Computed values

bare anatase TiO2(101), surface Ti atom (bonded to 5 O, and to F of the adsorbate; 0.7 Å below the adsorbate-free surface's top heavy atom; one of 2 alike) beside intact adsorbed MoF6, coverage 0.86 per nm² / HSE06 ΔSCF on r²SCAN+rVV10 geometries (remark: its lab check passed, but had no case like this; at best metastable, as a reacted form is lower; less sure for a transition metal in a compound) / Ti 2p3/2 BE shift from the substrate signal: 0.01 eV